First-principles data

Q: What does PBE give for PdCo2Mn (space group P4mm) (+3% strain along [110], no Poisson relaxation)?
A: The calculated E_gap is 0.00 eV.

Q: What does r²SCAN give for ordered W0.5Mo0.5Se2 (space group P-6m2) (remark: doubtful: it includes the strain energy of another functional's geometry)?
A: The formation enthalpy is -0.68 eV per atom.

Task: estimate the MS2 result for Zr3Si5C8 (space group P-4) ((100) plane strained biaxially by +1%).
Answer: effective mass of electrons 0.51 m₀

Task: estimate the r²SCAN result for ordered Si0.75Sn0.25 (space group P-4m2) ((001) plane strained biaxially by -1.6%).
Answer: energy difference ΔE with respect to the unstrained lattice 5.506 meV/atom and half-trace of the in-plane stress tensor (compression negative) -2.405 GPa

Task: estimate the PBE result for PbSi3CGe3 (space group Pmm2).
Answer: atomic volume 20.3 Å³/atom

Task: estimate the PBEsol result for rock-salt CaTe (uniaxial strain ε = +2% along [001]).
Answer: lowest optical phonon frequency at Γ (imaginary shown as negative) 138.2 1/cm

Task: estimate the PBEsol result for ordered Mn3In0.5Ga0.5C (space group Fm-3m) (antiferromagnetic order between adjacent (111) planes).
Answer: calculated density 7.976 g/cm3 and avg. NN distance rNN 2.065 angstrom

Task: estimate the PBE result for rock-salt InN (lattice parameters set to ZrN values).
Answer: Hill-averaged shear modulus GH 120.5 GPa, isotropic Young's modulus in the Voigt–Reuss–Hill (VRH) scheme 307.0 GPa, single-crystal elastic constant C11 370.3 GPa, single-crystal elastic constant C12 153.8 GPa and single-crystal elastic constant C44 129.5 GPa

Q: What does PBE+D3(BJ) give for SnHfO4 (space group P-3m1) ((0001) plane strained biaxially by +1%)?
A: The calculated direct band gap is 2.176 eV.

Task: estimate the MACE-MPA-0 (machine-learned potential) result for ordered Sr0.5Ca0.5TiO3 (space group I-42m) ((001) plane strained biaxially by +1.6%).
Answer: energy difference ΔE with respect to the unstrained lattice 5.440 meV/atom and half-trace of the in-plane stress tensor (compression negative) 4.483 GPa

Q: What does revPBE+D3(BJ) give for alpha-cristobalite SiO2 (space group P41212) (+3.6% biaxial strain in the (001) plane, other dimensions held)?
A: The energy difference ΔE with respect to the unstrained lattice is 7.569 meV/atom and the half-trace of the in-plane stress tensor (compression negative) is 2.353 GPa.

Q: What does PBE give for KInSe2 (space group I-42d) (-1% biaxial strain in the (001) plane)?
A: The (001) out-of-plane strain is 2.256 %.